First-principles data

Crystal	Space group	Theory	Result
CaTi2VN4 (calcium titanium vanadium nitride)	P2/c, no. 13	DFT (r2SCAN)	density 4.88 g/cm³; energy above competing phases 55 meV/atom; cohesive energy 6.03 eV/atom; states at Fermi level 0.17 per eV per atom
BaY2MnHPO2F2	P63mc, no. 186	DFT (r2SCAN)	density 4.84 g/cm³; cohesive energy 5.45 eV/atom